{"compound": "hydroxylated monoclinic HfO2(001), with 7.6 bridging OH per nm², after adsorbing 5.7 HF per nm²", "system": "1.05 nm² cell", "method": "r²SCAN+rVV10", "remark": "a rebuilt layer, which a real surface needn't reach; from a provisional projection", "mean ICOHP of the intact back bonds to Hf before the modification (surface O bonded to 1 H of the added atoms) [eV]": -6.17, "mean ICOHP of the intact back bonds to Hf after the modification (surface O bonded to 1 H of the added atoms) [eV]": -4.09}